Relaxed structures from a DFT study of the etch step (*O)2Si(OH)2 + H2O(g) + H2O(g) → (*O)Si(OH)3 + *OH + H2O(g) (H2O breaking the Si-O back bond, with a second H2O as the proton's relay; once the site has reacted with 1 H2O) on amorphous SiO2 with 1.4 free OH per nm²

They can include metastable forms, forms that only their symmetry keeps from distorting, and reference structures, such as a clean host or a free molecule. Many lattices were held, and may come from another functional. Learned potentials proposed many of the starting structures, and made any amorphous part.

A slab (10 H, 59 O and 29 Si atoms), relaxed in r2SCAN+rVV10 with the first 34 atoms held:
98
Lattice="12.0481 0 0 -0.1842 12.0409 0 0 0 27.5" pbc="T T F"
H 6.495 8.504 6
H 1.397 2.37 6.221
H 5.891 4.253 6.189
H 11.44 11.547 6.235
O 0.269 11.591 6.618
O 0.771 2.226 6.933
O 8.161 3.645 7.092
H 10.633 4.226 7.212
Si 6.606 3.958 7.436
Si 6.571 8.685 7.449
Si 0.771 0.764 7.654
O 7.192 10.182 7.743
H 2.94 4.14 7.884
Si 9.444 3.98 8.027
O 5.941 2.668 8.148
O 7.549 7.546 8.092
O 5.076 8.57 8.086
O 2.237 0.405 8.21
O 6.488 5.182 8.481
O 9.145 0.083 8.704
O 11.695 0.874 8.784
O 9.067 5.368 8.81
O 3.884 10.753 8.875
O 9.703 2.679 8.951
Si 7.654 6.183 8.968
Si 7.948 10.878 9
Si 3.326 0.06 9.347
Si 10.2 1.178 9.301
Si 4.285 9.267 9.312
O 8.806 9.659 9.647
O 2.968 8.441 9.835
O 6.863 11.426 10.101
O 5.329 9.28 10.562
O 2.308 11.819 10.685
Si 2.963 4.302 9.367
O 4.472 1.149 9.647
Si 5.329 2.509 9.626
O 2.994 5.892 9.573
O 4.333 3.712 10.001
O 1.736 3.65 10.228
O 7.334 6.414 10.536
O 6.593 2.598 10.621
Si 2.841 7.063 10.648
O 10.465 1.092 10.876
Si 9.119 9.477 11.289
O 1.413 6.91 11.395
O 9.13 3.241 11.549
Si 7.712 2.483 11.75
O 4.093 7.121 11.688
Si 7.089 11.591 11.678
Si 1.327 3.365 11.785
O 8.974 7.938 11.787
O 10.544 10.07 11.8
O 8.131 0.91 11.887
Si 10.437 2.321 11.927
O 11.766 3.217 11.866
Si 5.037 8.431 11.943
Si 7.659 6.99 12.012
O 7.976 10.315 12.085
Si 2.029 0.309 12.162
O 2.014 1.95 12.238
O 6.434 7.919 12.535
O 0.354 11.814 12.532
O 5.802 11.867 12.626
O 1.718 4.677 12.712
Si 1.115 6.216 12.838
O 4.266 9.431 12.923
O 7.809 5.809 13.106
Si 11.33 10.718 13.083
O 7.128 2.918 13.159
O 11.591 6.09 13.214
O 2.91 11.752 13.235
O 10.235 1.625 13.352
O 0.152 9.536 13.793
O 1.734 7.298 13.91
Si 3.675 10.511 13.955
Si 9.306 0.563 14.207
O 10.235 11.364 14.155
Si 6.275 0.004 14.257
O 7.706 11.696 14.323
Si 1.309 8.726 14.61
Si 7.328 2.575 14.734
O 9.625 5.033 14.726
Si 8.03 5.397 14.684
Si 10.859 6.066 14.668
O 2.591 9.691 14.838
O 4.92 11.088 14.861
O 6.125 1.476 14.959
O 10.219 7.521 15.029
O 8.705 1.797 15.18
O 7.264 4.085 15.314
H 10.832 8.169 15.409
H 8.176 7.373 15.609
O 7.593 6.604 15.66
O -0.044 5.618 15.758
O 0.649 8.382 16.058
H 0.743 7.463 16.344
H 11.734 4.96 16.404

A slab (14 H, 61 O and 29 Si atoms), relaxed in r2SCAN+rVV10 with the first 34 atoms held:
104
Lattice="12.0481 0 0 -0.1842 12.0409 0 0 0 27.5" pbc="T T F"
H 6.495 8.504 6
H 1.397 2.37 6.221
H 5.891 4.253 6.189
H 11.44 11.547 6.235
O 0.269 11.591 6.618
O 0.771 2.226 6.933
O 8.161 3.645 7.092
H 10.633 4.226 7.212
Si 6.606 3.958 7.436
Si 6.571 8.685 7.449
Si 0.771 0.764 7.654
O 7.192 10.182 7.743
H 2.94 4.14 7.884
Si 9.444 3.98 8.027
O 5.941 2.668 8.148
O 7.549 7.546 8.092
O 5.076 8.57 8.086
O 2.237 0.405 8.21
O 6.488 5.182 8.481
O 9.145 0.083 8.704
O 11.695 0.874 8.784
O 9.067 5.368 8.81
O 3.884 10.753 8.875
O 9.703 2.679 8.951
Si 7.654 6.183 8.968
Si 7.948 10.878 9
Si 3.326 0.06 9.347
Si 10.2 1.178 9.301
Si 4.285 9.267 9.312
O 8.806 9.659 9.647
O 2.968 8.441 9.835
O 6.863 11.426 10.101
O 5.329 9.28 10.562
O 2.308 11.819 10.685
Si 3.046 4.292 9.373
O 4.471 1.137 9.638
Si 5.366 2.458 9.623
O 3.09 5.883 9.563
O 4.419 3.693 10.029
O 1.816 3.638 10.22
O 6.705 2.328 10.528
O 7.302 6.419 10.526
Si 2.847 7.049 10.631
O 10.39 1.078 10.885
O 1.392 6.851 11.309
Si 9.127 9.439 11.266
O 9.094 3.204 11.613
O 11.755 3.24 11.725
O 4.075 7.121 11.697
O 10.582 9.991 11.703
Si 7.068 11.535 11.699
Si 7.685 2.449 11.773
Si 1.326 3.366 11.753
O 8.953 7.912 11.772
Si 10.458 2.327 11.927
Si 5.006 8.439 11.947
Si 7.618 6.997 12.004
O 8.001 10.295 12.077
Si 1.999 0.296 12.156
O 8.164 0.856 12.179
O 1.946 1.934 12.232
O 6.414 7.948 12.533
O 0.342 11.746 12.506
O 5.761 11.818 12.599
O 1.675 4.67 12.694
Si 1.036 6.204 12.766
O 4.209 9.432 12.907
O 6.846 2.987 12.999
Si 11.266 10.689 13.021
O 7.735 5.808 13.082
O 11.498 6.04 13.074
O 2.887 11.772 13.229
O 10.362 1.657 13.37
O 1.616 7.322 13.809
Si 9.132 0.581 13.916
O -0.022 9.51 13.87
Si 3.593 10.497 13.945
O 10.042 11.353 13.896
Si 6.006 12.004 14.258
O 7.596 11.656 14.393
Si 7.098 2.624 14.57
Si 10.797 6.028 14.563
Si 1.209 8.693 14.623
H 11.735 2.654 14.696
O 9.553 4.989 14.666
Si 7.972 5.397 14.654
H 10.621 8.287 14.729
O 5.964 1.481 14.849
O 8.53 1.888 14.829
O 2.471 9.696 14.779
O 10.114 7.476 14.867
O 4.835 11.057 14.859
O 7.124 4.1 15.216
O 0.122 3.012 15.483
H 0.101 4.663 15.642
O 11.925 5.64 15.658
O 7.572 6.58 15.67
H 8.187 7.325 15.661
O 0.698 8.288 16.091
H 11.525 2.796 16.196
H 0.567 7.338 16.251
H 9.432 2.521 16.424
O 10.065 2.579 17.158
H 9.835 3.384 17.632

A slab (14 H, 61 O and 29 Si atoms), relaxed in r2SCAN+rVV10 with the first 34 atoms held:
104
Lattice="12.0481 0 0 -0.1842 12.0409 0 0 0 27.5" pbc="T T F"
H 6.495 8.504 6
H 1.397 2.37 6.221
H 5.891 4.253 6.189
H 11.44 11.547 6.235
O 0.269 11.591 6.618
O 0.771 2.226 6.933
O 8.161 3.645 7.092
H 10.633 4.226 7.212
Si 6.606 3.958 7.436
Si 6.571 8.685 7.449
Si 0.771 0.764 7.654
O 7.192 10.182 7.743
H 2.94 4.14 7.884
Si 9.444 3.98 8.027
O 5.941 2.668 8.148
O 7.549 7.546 8.092
O 5.076 8.57 8.086
O 2.237 0.405 8.21
O 6.488 5.182 8.481
O 9.145 0.083 8.704
O 11.695 0.874 8.784
O 9.067 5.368 8.81
O 3.884 10.753 8.875
O 9.703 2.679 8.951
Si 7.654 6.183 8.968
Si 7.948 10.878 9
Si 3.326 0.06 9.347
Si 10.2 1.178 9.301
Si 4.285 9.267 9.312
O 8.806 9.659 9.647
O 2.968 8.441 9.835
O 6.863 11.426 10.101
O 5.329 9.28 10.562
O 2.308 11.819 10.685
Si 3.031 4.289 9.375
O 4.467 1.141 9.639
Si 5.363 2.463 9.621
O 3.028 5.876 9.597
O 4.416 3.701 10.025
O 1.803 3.603 10.199
O 6.718 2.33 10.5
O 7.34 6.411 10.54
Si 2.836 7.062 10.657
O 10.392 1.089 10.885
Si 9.121 9.459 11.266
O 1.405 6.92 11.396
O 9.095 3.212 11.617
Si 1.348 3.37 11.749
O 4.094 7.114 11.689
O 10.566 10.038 11.675
Si 7.06 11.541 11.698
Si 7.679 2.461 11.759
O 11.77 3.242 11.766
O 8.973 7.929 11.802
Si 10.461 2.33 11.933
Si 5.019 8.433 11.946
Si 7.647 6.99 12.018
O 7.979 10.291 12.079
Si 1.996 0.304 12.152
O 8.152 0.866 12.168
O 1.978 1.945 12.238
O 6.424 7.92 12.537
O 0.317 11.805 12.488
O 5.747 11.818 12.587
O 1.74 4.685 12.655
Si 1.06 6.204 12.828
O 6.792 3.02 12.944
O 4.224 9.422 12.909
Si 11.255 10.724 13.001
O 7.806 5.805 13.115
O 11.547 5.978 13.162
O 2.875 11.757 13.222
O 10.35 1.686 13.382
H 10.086 7.61 13.799
O 0.01 9.531 13.759
Si 9.108 0.621 13.911
O 1.572 7.296 13.941
Si 3.585 10.483 13.94
O 10.018 11.382 13.87
H 11.676 3.57 14.163
Si 5.984 12.01 14.245
O 7.576 11.682 14.398
Si 7.012 2.647 14.519
O 9.903 7.093 14.589
Si 1.153 8.742 14.647
O 8.453 1.947 14.745
Si 7.833 5.429 14.704
Si 10.901 5.705 14.697
O 5.894 1.492 14.801
O 2.471 9.687 14.774
O 11.739 4.186 14.9
O 4.828 11.05 14.852
O 9.377 4.801 14.958
O 6.943 4.127 15.178
H 9.511 4.052 15.685
O 7.398 6.609 15.698
H 8.007 7.359 15.657
O 0.641 8.543 16.148
O 11.533 6.189 16.171
H 10.982 3.343 16.251
H 0.075 7.755 16.299
H 0.195 5.605 16.457
O 10.126 3.203 16.732
H 10.21 3.678 17.566

A slab (14 H, 61 O and 29 Si atoms), relaxed in r2SCAN+rVV10 with the first 34 atoms held:
104
Lattice="12.0481 0 0 -0.1842 12.0409 0 0 0 27.5" pbc="T T F"
H 6.495 8.504 6
H 1.397 2.37 6.221
H 5.891 4.253 6.189
H 11.44 11.547 6.235
O 0.269 11.591 6.618
O 0.771 2.226 6.933
O 8.161 3.645 7.092
H 10.633 4.226 7.212
Si 6.606 3.958 7.436
Si 6.571 8.685 7.449
Si 0.771 0.764 7.654
O 7.192 10.182 7.743
H 2.94 4.14 7.884
Si 9.444 3.98 8.027
O 5.941 2.668 8.148
O 7.549 7.546 8.092
O 5.076 8.57 8.086
O 2.237 0.405 8.21
O 6.488 5.182 8.481
O 9.145 0.083 8.704
O 11.695 0.874 8.784
O 9.067 5.368 8.81
O 3.884 10.753 8.875
O 9.703 2.679 8.951
Si 7.654 6.183 8.968
Si 7.948 10.878 9
Si 3.326 0.06 9.347
Si 10.2 1.178 9.301
Si 4.285 9.267 9.312
O 8.806 9.659 9.647
O 2.968 8.441 9.835
O 6.863 11.426 10.101
O 5.329 9.28 10.562
O 2.308 11.819 10.685
Si 3.045 4.288 9.371
O 4.47 1.136 9.633
Si 5.366 2.457 9.625
O 3.112 5.882 9.553
O 4.416 3.69 10.03
O 1.812 3.648 10.222
O 6.686 2.334 10.547
O 7.308 6.446 10.523
Si 2.864 7.043 10.62
O 10.39 1.076 10.885
O 1.421 6.853 11.304
Si 9.107 9.436 11.269
O 9.085 3.196 11.565
O 11.75 3.234 11.728
O 4.094 7.111 11.698
O 10.559 9.987 11.699
Si 7.056 11.537 11.7
Si 7.683 2.453 11.783
Si 1.319 3.364 11.754
O 8.933 7.912 11.835
Si 10.443 2.331 11.927
Si 4.99 8.464 11.947
Si 7.583 6.987 12.022
O 7.978 10.286 12.075
Si 1.979 0.294 12.15
O 8.146 0.852 12.18
O 1.948 1.935 12.233
O 6.391 7.969 12.542
O 0.306 11.771 12.47
O 5.739 11.797 12.589
O 1.681 4.666 12.697
Si 1.064 6.209 12.758
O 4.144 9.427 12.889
O 6.875 2.982 13.03
O 11.522 6.084 12.995
Si 11.255 10.694 13.009
O 7.628 5.797 13.107
O 2.834 11.753 13.248
O 10.309 1.67 13.371
H 4.807 5.998 13.443
O 1.622 7.306 13.827
O 0.006 9.519 13.801
Si 9.109 0.581 13.927
H 9.755 7.734 13.929
O 10.036 11.36 13.896
Si 3.548 10.478 13.96
O 9.797 4.457 14.228
O 5.172 5.475 14.163
Si 5.985 11.981 14.248
Si 10.704 5.784 14.376
O 7.579 11.637 14.378
Si 6.752 5.521 14.511
Si 7.086 2.612 14.609
H 10.15 3.636 14.601
Si 1.162 8.681 14.62
O 9.793 7.108 14.662
O 5.95 1.449 14.84
O 2.445 9.669 14.811
O 4.814 11.027 14.846
O 8.514 1.863 14.893
O 6.998 4.066 15.277
H 8.056 6.997 15.493
O 11.752 5.615 15.619
O 7.141 6.681 15.559
H 11.623 4.804 16.138
O 0.618 8.287 16.076
H 0.325 7.368 16.191
H 9.993 2.659 16.426
O 10.894 3.009 16.454
H 11.464 2.242 16.567

A slab (14 H, 61 O and 29 Si atoms), relaxed in r2SCAN+rVV10 with the first 34 atoms held:
104
Lattice="12.0481 0 0 -0.1842 12.0409 0 0 0 27.5" pbc="T T F"
H 6.495 8.504 6
H 1.397 2.37 6.221
H 5.891 4.253 6.189
H 11.44 11.547 6.235
O 0.269 11.591 6.618
O 0.771 2.226 6.933
O 8.161 3.645 7.092
H 10.633 4.226 7.212
Si 6.606 3.958 7.436
Si 6.571 8.685 7.449
Si 0.771 0.764 7.654
O 7.192 10.182 7.743
H 2.94 4.14 7.884
Si 9.444 3.98 8.027
O 5.941 2.668 8.148
O 7.549 7.546 8.092
O 5.076 8.57 8.086
O 2.237 0.405 8.21
O 6.488 5.182 8.481
O 9.145 0.083 8.704
O 11.695 0.874 8.784
O 9.067 5.368 8.81
O 3.884 10.753 8.875
O 9.703 2.679 8.951
Si 7.654 6.183 8.968
Si 7.948 10.878 9
Si 3.326 0.06 9.347
Si 10.2 1.178 9.301
Si 4.285 9.267 9.312
O 8.806 9.659 9.647
O 2.968 8.441 9.835
O 6.863 11.426 10.101
O 5.329 9.28 10.562
O 2.308 11.819 10.685
Si 3.039 4.285 9.378
O 4.468 1.14 9.642
Si 5.368 2.46 9.625
O 3.06 5.875 9.585
O 4.423 3.698 10.028
O 1.821 3.607 10.222
O 6.707 2.33 10.53
O 7.295 6.424 10.523
Si 2.831 7.055 10.639
O 10.39 1.08 10.884
O 1.375 6.895 11.326
Si 9.12 9.435 11.266
O 9.097 3.198 11.623
O 11.761 3.237 11.715
O 4.064 7.127 11.703
O 10.574 9.995 11.692
Si 7.067 11.533 11.699
Si 7.689 2.443 11.776
Si 1.328 3.368 11.765
O 8.948 7.908 11.774
Si 10.467 2.326 11.933
Si 5.004 8.438 11.944
Si 7.613 6.992 12.003
Si 1.979 0.301 12.141
O 7.989 10.286 12.078
O 8.167 0.847 12.175
O 1.97 1.937 12.246
O 6.407 7.943 12.536
O 0.312 11.783 12.472
O 5.758 11.825 12.599
O 1.709 4.697 12.655
Si 1.041 6.21 12.773
O 4.203 9.447 12.894
O 6.844 2.967 13.005
Si 11.26 10.697 13.002
O 7.731 5.794 13.068
O 11.517 6.035 13.122
O 2.847 11.771 13.255
O 10.37 1.642 13.369
O 1.64 7.315 13.831
O 0.051 9.559 13.81
Si 9.136 0.577 13.919
O 10.043 11.344 13.897
Si 3.59 10.486 13.95
Si 6.013 12.006 14.256
O 7.593 11.642 14.391
Si 7.125 2.619 14.577
O 9.562 4.979 14.634
Si 7.985 5.389 14.641
Si 10.832 5.986 14.621
Si 1.207 8.706 14.586
H 3.007 1.166 14.705
H 11.743 2.482 14.721
O 8.536 1.869 14.822
O 2.499 9.667 14.807
O 5.962 1.485 14.862
O 0.437 3.085 14.866
O 4.822 11.078 14.856
O 10.21 7.443 15.017
H 1.215 2.547 15.127
O 7.123 4.103 15.205
O 2.696 1.646 15.484
H 10.82 8.056 15.459
H 0.198 4.61 15.581
O 7.596 6.599 15.63
H 8.261 7.302 15.644
O 11.959 5.552 15.702
H 3.491 2.04 15.858
O 0.589 8.312 16.035
H 0.677 7.376 16.281

A slab (14 H, 61 O and 29 Si atoms), relaxed in r2SCAN+rVV10 with the first 34 atoms held:
104
Lattice="12.0481 0 0 -0.1842 12.0409 0 0 0 27.5" pbc="T T F"
H 6.495 8.504 6
H 1.397 2.37 6.221
H 5.891 4.253 6.189
H 11.44 11.547 6.235
O 0.269 11.591 6.618
O 0.771 2.226 6.933
O 8.161 3.645 7.092
H 10.633 4.226 7.212
Si 6.606 3.958 7.436
Si 6.571 8.685 7.449
Si 0.771 0.764 7.654
O 7.192 10.182 7.743
H 2.94 4.14 7.884
Si 9.444 3.98 8.027
O 5.941 2.668 8.148
O 7.549 7.546 8.092
O 5.076 8.57 8.086
O 2.237 0.405 8.21
O 6.488 5.182 8.481
O 9.145 0.083 8.704
O 11.695 0.874 8.784
O 9.067 5.368 8.81
O 3.884 10.753 8.875
O 9.703 2.679 8.951
Si 7.654 6.183 8.968
Si 7.948 10.878 9
Si 3.326 0.06 9.347
Si 10.2 1.178 9.301
Si 4.285 9.267 9.312
O 8.806 9.659 9.647
O 2.968 8.441 9.835
O 6.863 11.426 10.101
O 5.329 9.28 10.562
O 2.308 11.819 10.685
Si 3.048 4.292 9.373
O 4.468 1.141 9.641
Si 5.37 2.46 9.625
O 3.069 5.882 9.577
O 4.423 3.699 10.028
O 1.822 3.625 10.218
O 6.708 2.336 10.529
O 7.305 6.416 10.527
Si 2.841 7.054 10.643
O 10.391 1.078 10.882
O 1.394 6.856 11.345
Si 9.129 9.44 11.263
O 9.103 3.199 11.623
O 11.764 3.23 11.725
Si 1.33 3.361 11.748
O 4.076 7.123 11.7
O 10.584 10.002 11.677
Si 7.069 11.533 11.699
Si 7.692 2.446 11.775
O 8.962 7.911 11.766
Si 10.466 2.317 11.937
Si 5.015 8.437 11.948
Si 7.632 6.992 12.003
O 7.996 10.288 12.076
Si 1.994 0.297 12.153
O 8.164 0.851 12.17
O 1.971 1.943 12.258
O 6.42 7.934 12.532
O 0.314 11.798 12.464
O 5.763 11.82 12.6
O 1.692 4.659 12.702
Si 1.052 6.199 12.802
O 4.219 9.434 12.908
O 6.852 2.984 13.001
Si 11.275 10.701 12.988
O 7.777 5.803 13.078
O 11.532 6.008 13.169
O 2.854 11.746 13.242
O 10.368 1.635 13.369
O 0.076 9.557 13.775
Si 9.149 0.568 13.915
O 1.646 7.308 13.852
O 10.05 11.331 13.887
Si 3.602 10.488 13.955
Si 6.017 12.007 14.257
O 7.605 11.65 14.389
Si 7.118 2.624 14.571
Si 1.216 8.717 14.594
O 9.575 5.005 14.709
Si 7.99 5.402 14.657
Si 10.826 6.038 14.658
O 8.545 1.883 14.817
O 2.513 9.666 14.816
O 5.98 1.483 14.854
H 1.535 3.128 14.855
O 4.841 11.066 14.859
O 10.16 7.498 14.959
O 7.143 4.104 15.21
H 10.748 8.152 15.367
O 7.562 6.605 15.637
H 8.182 7.347 15.625
O 1.125 3.446 15.665
H 0.436 4.88 15.721
H 10.078 2.586 15.765
H 0.314 2.907 15.83
O 11.932 5.717 15.793
O 0.57 8.361 16.035
H 0.569 7.413 16.266
O 10.796 2.519 16.417
H 10.582 3.179 17.085

A slab (14 H, 61 O and 29 Si atoms), relaxed in r2SCAN+rVV10 with the first 34 atoms held:
104
Lattice="12.0481 0 0 -0.1842 12.0409 0 0 0 27.5" pbc="T T F"
H 6.495 8.504 6
H 1.397 2.37 6.221
H 5.891 4.253 6.189
H 11.44 11.547 6.235
O 0.269 11.591 6.618
O 0.771 2.226 6.933
O 8.161 3.645 7.092
H 10.633 4.226 7.212
Si 6.606 3.958 7.436
Si 6.571 8.685 7.449
Si 0.771 0.764 7.654
O 7.192 10.182 7.743
H 2.94 4.14 7.884
Si 9.444 3.98 8.027
O 5.941 2.668 8.148
O 7.549 7.546 8.092
O 5.076 8.57 8.086
O 2.237 0.405 8.21
O 6.488 5.182 8.481
O 9.145 0.083 8.704
O 11.695 0.874 8.784
O 9.067 5.368 8.81
O 3.884 10.753 8.875
O 9.703 2.679 8.951
Si 7.654 6.183 8.968
Si 7.948 10.878 9
Si 3.326 0.06 9.347
Si 10.2 1.178 9.301
Si 4.285 9.267 9.312
O 8.806 9.659 9.647
O 2.968 8.441 9.835
O 6.863 11.426 10.101
O 5.329 9.28 10.562
O 2.308 11.819 10.685
Si 3.044 4.294 9.375
O 4.469 1.14 9.64
Si 5.368 2.461 9.625
O 3.07 5.884 9.576
O 4.422 3.699 10.027
O 1.819 3.635 10.225
O 6.707 2.335 10.53
O 7.307 6.415 10.528
Si 2.841 7.054 10.644
O 10.391 1.08 10.883
Si 9.13 9.441 11.262
O 1.398 6.862 11.352
O 9.103 3.201 11.62
O 11.767 3.232 11.734
O 4.08 7.123 11.698
O 10.585 10.007 11.673
Si 7.069 11.532 11.699
Si 7.693 2.447 11.773
Si 1.336 3.366 11.76
O 8.963 7.913 11.763
Si 10.468 2.321 11.934
Si 5.014 8.437 11.948
Si 7.633 6.996 12.002
O 7.998 10.29 12.077
Si 1.997 0.303 12.151
O 8.163 0.852 12.173
O 1.979 1.944 12.245
O 6.421 7.939 12.532
O 0.314 11.808 12.466
O 5.762 11.819 12.6
O 1.69 4.667 12.708
Si 1.061 6.203 12.812
O 4.218 9.431 12.911
O 6.855 2.988 13
Si 11.277 10.707 12.983
O 7.776 5.811 13.085
O 11.537 6.039 13.174
O 2.857 11.745 13.237
O 10.364 1.639 13.368
O 0.077 9.564 13.771
Si 9.144 0.567 13.912
O 1.654 7.319 13.855
O 10.05 11.335 13.885
Si 3.601 10.49 13.954
Si 6.015 12.007 14.256
O 7.603 11.649 14.39
Si 7.114 2.625 14.57
Si 10.804 6.067 14.642
Si 1.217 8.725 14.593
O 9.565 5.019 14.726
Si 7.978 5.406 14.664
O 8.539 1.881 14.821
O 2.511 9.676 14.821
O 5.977 1.483 14.851
O 10.101 7.527 14.887
O 4.842 11.064 14.86
O 7.138 4.103 15.215
H 10.676 8.207 15.269
H 11.596 2.265 15.622
H 8.107 7.373 15.596
O 11.937 5.722 15.743
O 7.534 6.598 15.653
H 10.087 2.416 15.762
O 0.562 8.366 16.028
H 0.54 7.411 16.227
O 10.894 2.265 16.283
H 11.649 5.256 16.592
H 11.066 3.545 17.387
O 11.239 4.405 17.846
H 10.415 4.655 18.275

A slab (14 H, 61 O and 29 Si atoms), relaxed in r2SCAN+rVV10 with the first 34 atoms held:
104
Lattice="12.0481 0 0 -0.1842 12.0409 0 0 0 27.5" pbc="T T F"
H 6.495 8.504 6
H 1.397 2.37 6.221
H 5.891 4.253 6.189
H 11.44 11.547 6.235
O 0.269 11.591 6.618
O 0.771 2.226 6.933
O 8.161 3.645 7.092
H 10.633 4.226 7.212
Si 6.606 3.958 7.436
Si 6.571 8.685 7.449
Si 0.771 0.764 7.654
O 7.192 10.182 7.743
H 2.94 4.14 7.884
Si 9.444 3.98 8.027
O 5.941 2.668 8.148
O 7.549 7.546 8.092
O 5.076 8.57 8.086
O 2.237 0.405 8.21
O 6.488 5.182 8.481
O 9.145 0.083 8.704
O 11.695 0.874 8.784
O 9.067 5.368 8.81
O 3.884 10.753 8.875
O 9.703 2.679 8.951
Si 7.654 6.183 8.968
Si 7.948 10.878 9
Si 3.326 0.06 9.347
Si 10.2 1.178 9.301
Si 4.285 9.267 9.312
O 8.806 9.659 9.647
O 2.968 8.441 9.835
O 6.863 11.426 10.101
O 5.329 9.28 10.562
O 2.308 11.819 10.685
Si 3.046 4.297 9.374
O 4.468 1.141 9.641
Si 5.368 2.46 9.624
O 3.076 5.886 9.579
O 4.419 3.697 10.028
O 1.815 3.643 10.221
O 6.704 2.338 10.529
O 7.304 6.418 10.526
Si 2.844 7.056 10.646
O 10.399 1.081 10.882
Si 9.13 9.442 11.263
O 1.4 6.853 11.353
O 9.098 3.203 11.617
O 11.755 3.248 11.721
Si 1.322 3.367 11.748
O 4.077 7.128 11.706
O 10.586 9.999 11.69
Si 7.072 11.536 11.7
Si 7.688 2.447 11.775
O 8.964 7.912 11.761
Si 10.462 2.326 11.93
Si 7.634 6.992 12.002
Si 5.019 8.441 11.951
O 8 10.29 12.077
Si 2.004 0.299 12.155
O 8.167 0.854 12.165
O 1.953 1.942 12.242
O 6.425 7.938 12.533
O 0.347 11.755 12.501
O 5.768 11.823 12.603
O 1.692 4.659 12.715
Si 1.052 6.205 12.813
O 4.227 9.439 12.911
O 6.849 2.983 13.003
Si 11.273 10.692 13.009
O 7.774 5.8 13.073
O 11.533 6 13.173
O 2.897 11.783 13.226
O 10.369 1.643 13.362
O -0.002 9.508 13.835
Si 9.148 0.577 13.922
O 1.625 7.317 13.866
Si 3.609 10.508 13.943
O 10.049 11.34 13.891
Si 6.02 12.013 14.261
O 7.608 11.655 14.391
Si 7.121 2.627 14.575
Si 10.771 6.105 14.63
Si 1.215 8.72 14.644
O 9.552 5.038 14.742
Si 7.963 5.415 14.661
H 10.553 8.358 14.655
O 8.549 1.892 14.815
H 1.829 3.749 14.84
O 10.036 7.552 14.784
O 2.485 9.714 14.776
O 5.982 1.486 14.861
O 4.846 11.069 14.862
O 7.129 4.108 15.209
H 10.491 2.61 15.383
O 7.491 6.613 15.627
H 8.052 7.398 15.586
H 0.664 3.189 15.733
O 1.381 3.865 15.685
H 0.452 5.139 15.783
O 11.827 5.886 15.832
O 11.167 2.465 16.062
O 0.703 8.397 16.125
H 0.421 7.475 16.287
H 10.804 2.872 16.855

A slab (12 H, 60 O and 29 Si atoms), relaxed in r2SCAN+rVV10 with the first 34 atoms held:
101
Lattice="12.0481 0 0 -0.1842 12.0409 0 0 0 27.5" pbc="T T F"
H 6.495 8.504 6
H 1.397 2.37 6.221
H 5.891 4.253 6.189
H 11.44 11.547 6.235
O 0.269 11.591 6.618
O 0.771 2.226 6.933
O 8.161 3.645 7.092
H 10.633 4.226 7.212
Si 6.606 3.958 7.436
Si 6.571 8.685 7.449
Si 0.771 0.764 7.654
O 7.192 10.182 7.743
H 2.94 4.14 7.884
Si 9.444 3.98 8.027
O 5.941 2.668 8.148
O 7.549 7.546 8.092
O 5.076 8.57 8.086
O 2.237 0.405 8.21
O 6.488 5.182 8.481
O 9.145 0.083 8.704
O 11.695 0.874 8.784
O 9.067 5.368 8.81
O 3.884 10.753 8.875
O 9.703 2.679 8.951
Si 7.654 6.183 8.968
Si 7.948 10.878 9
Si 3.326 0.06 9.347
Si 10.2 1.178 9.301
Si 4.285 9.267 9.312
O 8.806 9.659 9.647
O 2.968 8.441 9.835
O 6.863 11.426 10.101
O 5.329 9.28 10.562
O 2.308 11.819 10.685
Si 3.049 4.291 9.376
O 4.47 1.136 9.631
Si 5.367 2.455 9.625
O 3.12 5.883 9.559
O 4.42 3.69 10.031
O 1.821 3.666 10.242
O 7.319 6.393 10.539
O 6.685 2.326 10.551
Si 2.886 7.047 10.628
O 10.346 1.044 10.882
O 1.445 6.889 11.313
Si 9.122 9.437 11.258
O 9.074 3.185 11.602
O 11.726 3.182 11.653
O 4.126 7.103 11.694
O 9.013 7.873 11.708
O 10.563 10.012 11.674
Si 7.051 11.518 11.704
Si 7.666 2.442 11.798
Si 1.281 3.351 11.753
Si 10.428 2.294 11.925
Si 5.033 8.446 11.944
Si 7.665 6.981 12.011
O 7.972 10.258 12.068
Si 1.968 0.288 12.153
O 8.124 0.84 12.199
O 1.947 1.936 12.238
H 10.833 6.801 12.275
O 6.446 7.937 12.513
O 0.285 11.792 12.465
O 5.735 11.774 12.598
O 1.522 4.673 12.715
O 11.349 6.117 12.726
Si 0.929 6.217 12.704
O 4.208 9.395 12.92
O 6.85 3.003 13.031
Si 11.238 10.705 13
O 7.805 5.835 13.151
O 2.808 11.695 13.241
O 10.32 1.644 13.364
H 5.028 6.119 13.556
O 0.002 9.529 13.761
Si 9.116 0.58 13.935
O 1.418 7.231 13.875
O 10.017 11.347 13.896
Si 3.541 10.434 13.963
Si 5.973 11.973 14.259
O 5.392 5.752 14.366
O 7.569 11.593 14.399
H 10.509 6.447 14.516
O 8.79 8.69 14.472
Si 7.104 2.61 14.606
Si 6.98 5.57 14.588
Si 1.094 8.67 14.625
H 8.335 9.536 14.583
O 5.953 1.454 14.834
O 2.446 9.573 14.782
O 8.505 1.841 14.856
O 4.788 11.031 14.855
O 7.125 4.075 15.27
O 10.306 6.777 15.406
O 7.627 6.597 15.646
Si 8.911 7.595 15.67
H 11.863 7.7 16.093
O 0.527 8.365 16.099
O 8.949 8.226 17.157
H 9.689 8.79 17.393
